Calculated properties

orthorhombic NiIr2 (space group Immm, orthorhombic), dilute Ta solute by r²SCAN => heat of solution of Ta -2.23 eV, heat of solution of Ta at saturation 0.77 eV, change of volume by one atom of Ta 3.0 Å³, binding energy of Ta with a vacancy -0.04 eV